formula; symmetry; case; method; remark; result
elemental tantalum; #229; in tension along [110], other stresses relaxed; DFT-r2SCAN; past the first instability in r2SCAN; "volume change at 10% tensile strain 3.3 %; volume change at 12.5% tensile strain 4.7 %; volume change at 15% tensile strain 6.1 %; volume change at 17.5% tensile strain 7.5 %; volume change at 20% tensile strain 8.8 %; volume change at 22.5% tensile strain 10.4 %"
elemental ruthenium; #194; (0001) cleavage through a layer of interstitial B, 3.95 B per nm² or 1 per 4 primitive cells of the plane, neutral cell, cut between atomic planes 2.13 Å apart; RPBE on rescaled r2SCAN geometries; not checked against measurements; "segregation energy per B atom from the bulk to the relaxed fracture surface (negative for an embrittler) -0.94 eV; change in relaxed work of separation ΔW_sep/W_sep,0 relative to the pure crystal -11.9 %; relaxed work of separation W_sep (both surfaces combined) 4.29 J/m²"
CNH adsorbate on γ-phase TiAl(110) with Al termination; -; -; rev-vdW-DF2; -; "net Bader charge of the adsorbate -2.03 e; ΔΦ upon adsorption (1 adsorbate per 1.37 nm²) -0.22 eV; wavenumber of the stiffest harmonic adsorbate mode 3349 cm-1"
molybdenum; #229; [010]-oriented step edge on the (100) face, unreconstructed, one layer high, from the vicinal (901) surface with terraces 14.1 Å wide; DFT-PBEsol; -; "decrease in step formation energy per step period upon structural relaxation 117 meV; number of missing neighbors within 3.25 Å per step period, in excess of those of the terraces 1; step-edge repeat length 3.13 Å; height of the surface step 1.56 Å"